Within r2SCAN+U, Ni$_{7}$GeO$_{12}$ in C2 is found to have a net magnetization of 0.00 μ_B/atom. Within r2SCAN+U, K$_{2}$Cu$_{2}$(SeO$_{3}$)$_{3}$ in P2$_{1}$/c is found to have a cell volume per atom of 14.3 Å^3/atom. Within r2SCAN+rVV10, CaHgPo$_{2}$ in R-3m is found to have a cell volume per atom of 32.8 Å^3/atom. Within strained cells' stresses (r2SCAN), CsNbWTe$_{4}$ in Pbcm (temperature: 600, bands: hse06, carriers: holes, doping: 19) is found to have a longitudinal elastic constant supplied to AMSET of 56 GPa. Within DFT-r2SCAN, ThMg$_{2}$Bi$_{2}$ in P-3m1 is found to have a ΔH$_{f}$ of -0.34 eV atom⁻¹. Within DFT-r2SCAN, the (010) surface of TlAgSc2Te4 in Cmcm is found to have a surface energy per unit area of 0.18 J/m2. Within r2SCAN+rVV10, Zn$_{2}$SiSe$_{4}$ in I-42m is found to have a cell volume per atom of 23.5 Å^3/atom. Within DFT-r2SCAN, Pb$_{3}$CrO$_{6}$ (01-1) in P-1 (no spin) is found to have a surface energy per unit area of 0.32 J/m2. Ba$_{2}$BiAlO$_{6}$ in Fm-3m was studied in DFT-r2SCAN, where its net magnetization equals 0.00 μ_B/atom. Within HSEsol, Rb$_{2}$Sn$_{4}$TeCl$_{8}$ in I4/m is found to have an optical permittivity ε$_{opt}$ of 3.91, a frequency of the softest optical mode at the Brillouin-zone center of 14 cm-1 and a frequency of the highest optical mode at the Γ point (LO–TO splitting included) of 271 cm-1. double perovskite Bi$_{2}$NiMnO$_{6}$ in P2$_{1}$/c was studied in r2SCAN+U, where its shear modulus equals 68.2 GPa and its Young's modulus (Y) equals 177 GPa. Within DFT-r2SCAN, ZnAs in Pbca is found to have a ΔH$_{f}$ of -0.20 eV atom⁻¹.